Computed values

crystal & symmetry & case & theory & remark & result \\
\hline
bare (100)-oriented TiN surface & - & ordered monolayer of the carboxylic acid C8H8O2 (R-COOH → RCOO* + ½ H2, R = benzyl), coverage 3.74 molecules nm⁻², 1 per surface cell & rev-vdW-DF2 & - & mean number of bonds to the surface 2 per molecule; mean bond length from the molecule's O to the surface's Ti 2.08 Å \\
bare (101̄0) facet of hexagonal wurtzite ZnO & - & O atom (in C4H10AlO; bonded to C and Al, and to Zn of the surface) of the adsorbed product of the step AlMe2(OiPr) → AlMe(OiPr)* + Me*, at a coverage of 0.75/nm² & HSE06 ΔSCF on r2SCAN+rVV10 geometries & its lab check passed, but had no case like this; the product may have lower forms & core-level O 1s binding energy (from the vacuum level of the adsorbate-free surface, calibrated to one measured line) 536.80 eV; core-level O 1s binding-energy shift (relative to the substrate's own line) 1.43 eV \\
bare monoclinic ZrO2(-111) & - & surface O atom (bonded to 2 Zr, and to Zr of the adsorbate; 0.1 Å above the adsorbate-free surface's top heavy atom) beside intact adsorbed Zr(NEtMe)4, coverage 0.75 per nm² & r2SCAN on r2SCAN+rVV10 geometries & - & Bader charge of O (ground state) -1.31 e; Bader charge of O (with the core hole, counting its charge) -0.81 e \\
bixbyite In2O3 & Ia-3 & C on O's site next to Ti on In's site, charge +2, spin 1/2, on the In site with 6 O at a mean 2.19 Å, about C1 symmetry, nucleus: In with 5 O at 2.13 to 2.22 Å and 1 C at 2.46 Å, 2.46 Å from the atom with the most spin & HSE06 hybrid DFT & the isotropic part lacks core polarization & isotropic ¹¹⁵In hyperfine coupling a 318 MHz; axial ¹¹⁵In hyperfine coupling b (A∥ = a + 2b) 28.0 MHz \\
Sb5/Ag(111) & - & most stable structure located, not reacted with the substrate & RPBE & the same calculation in r2SCAN+rVV10 missed its lab check & binding energy per atom against isolated adatoms (positive if bound) 0.41 eV; energy to detach one atom as an isolated adatom 0.36 eV; binding energy per atom against free atoms (positive if bound) 2.45 eV; energy to split into adsorbed clusters of 3 and 2 atoms 0.29 eV \\
the aqueous equilibrium [Bi(C6H5O7)(H2O)4] ⇌ [Bi(C6H4O7)(H2O)3]⁻ + H2O + H⁺ & - & ligand, in any protonation state: citrate & PBE0-D3(BJ)/SMD//B3LYP-D4 with 12 explicit outer waters & the same calculation in ωB97M-V/SMD missed its lab check; the method's mean absolute error on like measurements is 2.2 log units & pKa at 25 °C 4.6 \\
ordered Ga₀.₇₅Al₀.₂₅P & P4̄3m & Ir substitutional on Ga (Ir_Ga), ordered phase of the alloy, optimal growth conditions for incorporation, chemical potentials of -1.21 eV (Ir) and -0.42 eV (Ga) relative to their elemental references & r2SCAN with HSE06 band edges & not checked against measurements & formation energy with Fermi level at valence band top (charge +2) 1.77 eV; formation energy with Fermi level at valence band top (charge -1) 4.16 eV; formation energy with Fermi level at valence band top (charge -2) 6.25 eV; formation energy with Fermi level at valence band top (charge -3) 8.86 eV \\
reaction Ni(CH2CHCH2)2(g) + 4 SiH3N(CH3)2(g) → NiSi2(s) + 2 SiH3CH2CHCH2(g) + 4 HN(CH3)2(g) + H2(g) & - & - & RPBE//rev-vdW-DF2 & this method missed its lab check, putting depositions too far uphill & electronic reaction energy -1.73 eV; reaction free energy with each gas at 1 bar (200 °C) -2.72 eV; reaction free energy with each gas at 1 bar (300 °C) -2.98 eV; reaction free energy with each gas at 1 bar (400 °C) -3.24 eV \\
α-cristobalite SiO2(101) with 4.9 single silanols per nm² & - & reaction O-AlMeCl* + H2 → O-AlHCl* + CH4 (co-reactant's ligand exchange; following O-H* + AlMe2Cl → O-AlMeCl* + CH4; the grafted Al is bonded to one O and one OH of the surface), 1.63 nm² cell & r2SCAN+rVV10 & - & highest occupied level of the slab (after the step, with any gaseous product gone, relative to vacuum) -7.81 eV; lowest unoccupied level of the slab (after the step, with any gaseous product gone, relative to vacuum) -1.87 eV; change in the cell's outward dipole (after the step, with any gaseous product gone, from the surface before the step) -0.08 e Å \\
zinc-blende InP & F-43m & Mg on In's site next to P on In's site, charge 0, spin 1/2, about C1 symmetry, nucleus: In with 4 P at 2.55 to 2.60 Å, 6.38 Å from the atom with the most spin & DD-PBE0 on HSE06 geometries & - & net spin on the atom (in its Voronoi cell) 0.011 electrons \\
amorphous indium-gallium oxide (1:1 In:Ga) & - & O atom (bonded to 1 In and 2 Ga; 3.68 Å from the defect) at an O vacancy (charge 0; the missing O was bonded to 3 In and 1 Ga; nearest metals Ga at 1.6 Å, In at 2.1 Å, In at 2.3 Å, In at 2.6 Å and In at 3.2 Å) & HSE06 on r2SCAN geometries & such values missed their lab check; a learned potential made the glass & quadrupole coupling C_Q of ¹⁷O 5.89 MHz \\
monoclinic HfO₂ & - & Cu–Lu defect pair (Cuᵢ–Lu_Hf), charge +1, spin 1/2, about C1 symmetry, nucleus: Hf with 7 O at 2.05 to 2.24 Å and 1 Cu at 2.55 Å, 2.55 Å from the atom with the most spin & PBEsol on HSE06 geometries & hardly checked against measurements for such a metal; the isotropic part lacks core polarization & isotropic ¹⁷⁷Hf hyperfine coupling a -5.68 MHz; axial ¹⁷⁷Hf hyperfine coupling b (A∥ = a + 2b) -0.23 MHz \\
first transition state in the aqueous cleavage of the Ge-Ge bond of Ge(OH)2-Ge on an edge of a ten-atom cage cut from germanium and capped with H, as on a (100) face (a cluster model of germanium) by OH⁻ & - & 3 further explicit waters, etchant at 1 mol/L, associative path; at this point: Ge-O forms & ωB97M-V/SMD//B3LYP-D4 & - & Ge-Ge Wiberg bond order (bond to the leaving group) 0.91; intrinsic atomic orbital charge on the central Ge 0.97 e; intrinsic atomic orbital charge on the leaving Ge 0.00 e; Ge-O Wiberg bond order (forming bond) 0.09 \\
As vacancy near the Al₂O₃/In-terminated InAs(001) interface & - & depth 5.1 Å into InAs from interface 1 (top cation-terminated InAs(001)/Al₂O₃ interface), bonded to 4 In & r2SCAN meta-GGA & one site in one model; one charge is only metastable; the same calculation in HSE06 missed its lab check & transition level above valence band of InAs (+1/0) 0.51 eV; transition level above valence band of InAs (+1/-1) 0.39 eV; transition level above valence band of InAs (0/-1) 0.28 eV; transition level above valence band of InAs (-1/-2) 0.86 eV \\
ZrSiO₄ & I4₁/amd & vacancy–vacancy defect pair (V_O–V_O), charge +1, spin 1/2, about C2v symmetry, nucleus: Zr with 6 O at 2.11 to 2.23 Å, 2.95 Å from the atom with the most spin & r2SCAN on HSE06 geometries & hardly checked against measurements for such a metal; the orbital term is left out, and may be large; the isotropic part lacks core polarization; in a test radical the isotropic part was over 25% off the all-electron value & axial ⁹¹Zr hyperfine coupling b (A∥ = a + 2b) -4.02 MHz \\
zinc-blende Si₀.₅Ge₀.₅ & - & vacancy–P defect pair (V_Si–P_Ge), ordered-alloy cell, N↑ − N↓ equivalent to 2 μB with defect charge -1 and 1 μB with defect charge -2 & DD-r2SCAN & the spin is unsure; from an extrapolated curve; such barriers missed their lab check, and real ones can be far lower & classical capture barrier from the configuration-coordinate curves (electron capture at charge -1) 0.02 eV; classical capture barrier from the configuration-coordinate curves (hole capture at charge -2) 1.32 eV \\
gas-phase ligand-exchange reaction VCl₄ + SiH(CH₃)₃ → VHCl₃ + SiCl(CH₃)₃ & - & - & ωB97X-D3(BJ) & - & activation entropy at 298 K and 1 bar (from separated reactants, doublet path) -162.9 J/(mol K); zero-point contribution to the activation enthalpy (from separated reactants, doublet path) 3.4 kJ/mol \\
WC & P-6m2 & Hf migration by the vacancy mechanism, on W's site, paired with a vacancy of W & r2SCAN meta-GGA & not checked against measurements; may not be converged with the cell's size & solute-vacancy binding energy (positive if they attract) 0.63 eV \\
one Nb adatom at the triangular-microfaceted B step of the Ru(0001) surface & - & - & transition-state theory on PBEsol & the same calculation in r2SCAN+rVV10 missed its lab check on barriers & rate per path of hopping on the terrace (25 °C) 8800 s⁻¹; rate per path of hopping on the terrace (100 °C) 460000 s⁻¹; rate per path of hopping on the terrace (250 °C) 4.1e+07 s⁻¹; rate per path of hopping on the terrace (400 °C) 5e+08 s⁻¹ \\
Si(110) slab with H atoms on the remaining surface sites & - & band of the Si-H stretch of SiH bonded to three Si (4 modes per cell) beside the reacting site before the step GeCl4(g) → GeCl3* + Cl* (at two bonded surface atoms (bare Si and bare Si)), in-plane cell area of 1.3 nm² & r2SCAN+rVV10 & - & mean length of the stretching bonds 1.495 Å; Cartesian force constant between the bond's two atoms (along the bond) 15.8 eV/Å² \\
Co-Al compound CoAl & Pm3̄m & under uniaxial tension along [211], all other stress components relaxed & r2SCAN meta-GGA & run without spin, though a magnetic state lies lower at the highest stress & lowest phonon frequency (over a small supercell's wavevectors without the translations, negative if imaginary, at 15% tensile strain) 2.88 THz \\
gaseous Mo(CO)4(OH2) & - & name: aquatetracarbonylmolybdenum & binary-encounter-Bethe (BEB) theory on G0W0 levels//ωB97X-D3(BJ) & not checked against measurements & electron-impact ionization rate coefficient (Maxwellian electrons, kT = 2 eV) 1.4e-15 m³/s; electron-impact ionization rate coefficient (Maxwellian electrons, kT = 3 eV) 7.1e-15 m³/s; electron-impact ionization rate coefficient (Maxwellian electrons, kT = 5 eV) 3.4e-14 m³/s; electron-impact ionization rate coefficient (Maxwellian electrons, kT = 10 eV) 1.5e-13 m³/s \\
amorphous indium-gallium oxide (1:5 In:Ga) & - & O atom (neighbours Ga at 1.86 Å (which has 5 O), Ga at 1.89 Å (5 O), Ga at 1.91 Å (4 O)), quenched sample no. 6, free of defects & LAK ΔSCF on r2SCAN geometries & not checked against measurements; a learned potential made the glass & core-level O 1s binding-energy shift (relative to its element's mean in the defect-free film) 0.47 eV \\
gas-phase oxidative addition IrCp + CH3CH2I → Ir(C2H5)CpI & - & - & ωB97X-D3(BJ) & - & Hirshfeld charge on the Ir in the product 0.14 e \\
gas-phase dissociation Fe(C2Me2)(CO)4⁺ → Fe(C2Me2)(CO)3⁺ + CO & - & C2Me2: 2-butyne & ωB97M-V//ωB97X-D3(BJ) & not checked against measurements; far from the other functionals; the double hybrid and the other functionals disagree; a ground state's spin is unsure & dissociation energy at 0 K 0.57 eV \\
GaAs(110) clean surface & - & neutral B atom on Ga's site, A = 1.35 nm² per surface cell & RPBE//r2SCAN+rVV10 & r2SCAN+rVV10 missed its lab check & segregation energy from the sixth atomic layer to the top atomic layer (negative if favourable) 0.02 eV; segregation energy from the sixth atomic layer to the second atomic layer (negative if favourable) -0.05 eV; segregation energy from the sixth atomic layer to the third atomic layer (negative if favourable) -0.08 eV; segregation energy from the sixth atomic layer to the fourth atomic layer (negative if favourable) -0.01 eV \\
ordered In₀.₂₅Al₀.₇₅As & P4̄3m & Rh substitutional on In (Rh_In), ordered alloy & r2SCAN meta-GGA & - & distance from the Rh atom to its nearest neighbour, As (charge -2) 2.43 Å; displacement of the Rh atom from the lattice site (charge -2) 0.18 Å \\
rutile-structured SnO₂(110) after surface fluorination to 9.3 F/nm² & - & reaction Sn* + 4 F* + 2 NH3(g) → Sn vacancy + SnF2(NH2)2(g) + 2 HF(g) at a top Sn atom (originally bonded to 5 O and 1 F), surface area of 1.29 nm² per cell & RPBE//r2SCAN+rVV10 & r2SCAN+rVV10 missed its lab check on which materials etch; sensitive to the slab's thickness & overall reaction energy per atom removed 3.47 eV \\
2H-MoTe₂:P (P63/mmc, [P] = 2.6×10²⁰ cm⁻³, 1% of Te sites) & - & periodically doped bulk layered solid, neutral dopants, cell held at the pristine r2SCAN+rVV10 size and shape, no spin-orbit interaction & LAK on r2SCAN+rVV10 geometries & not checked against measurements & shift of the conduction band edge on doping (aligned at the host's cores) 0.016 eV; spectral weight kept by the conduction band edge 98 %; share of the conduction band edge on P 0.1 %; spin splitting of the conduction band edge (minority minus majority) 0.010 eV \\
one Au adatom at the A step of Re(0001), the step with a square microfacet & - & - & transition-state theory on r2SCAN+rVV10 & this method missed its lab check on barriers & rate per path of hopping along the step's foot (25 °C) 2400 s⁻¹; rate per path of hopping along the step's foot (100 °C) 160000 s⁻¹; rate per path of hopping along the step's foot (250 °C) 2e+07 s⁻¹; rate per path of hopping along the step's foot (400 °C) 2.8e+08 s⁻¹ \\
Nb-Al compound Nb₃Al & Pm3̄n & substrate-free layer, 0.64 nm thick, parallel to the (111) plane, 9 atomic layers, Al-terminated on both sides, T = 300 K, transport along [12̄1] & r2SCAN meta-GGA & not checked against measurements & ballistic conductance per width 3.39 G₀/nm; ballistic conductance per cross-sectional area 0.412 ×10¹⁵ S/m²; ratio to the bulk's ballistic conductance per area 0.407; ratio to the bulk's conductivity (at the same constant relaxation time) 0.340 \\
free-standing (001) slab of polar orthorhombic (Pca21) ZrO₂ with 6 cation layers & - & Ps ∥ c, 1×2, 2 OH⁻ added on the face the polarization points toward and 2 H⁺ on the opposite face, 1 Ta for Zr with 1 N for O per 53 Å² cell, dopants in the first cation layer at the face the polarization points away from & r2SCAN+rVV10 & not checked against measurements; sensitive to the arrangement of H & change on doping in the vacuum-level step (polarization's positive face minus polarization's negative face) -1.14 eV \\